Computed values

compound	space group	system	functional	remark	deepest defect level measured from the nearest band edge [eV]
HoSeBr	Pmmn, No. 59	interstitial aluminum (Alᵢ)	r²SCAN+rVV10, against HSE06's band edges	4f levels left out	1.43